Mg$_{3}$RhAg (space group Cmcm, No. 63), v$_\text{Rh}^{0}$, cell size N$_{atoms}$ = 30
functional: HSE
density of states within about 0.4 eV of the Fermi energy: 0.316 states/eV per atom

(001) vanadium monoboride surface (space group Pnma, No. 62), t$_{film}$ = 6.4 Å
functional: r²SCAN
average nearest-neighbour interatomic distance: 1.957 angstrom
slab thickness between the outermost nuclei: 5.172 angstrom
minimum nearest-neighbour distance: 1.702 angstrom